{"compound": "rutile SnO2", "space_group": "P42/mnm", "system": "(100) surface, 4.8 Å film", "method": "LDA", "calculated band gap E_g [eV]": 1.79, "experimental value": "bulk SnO2 (rutile, P42/mnm): band gap = 3.7 eV (0 K)"}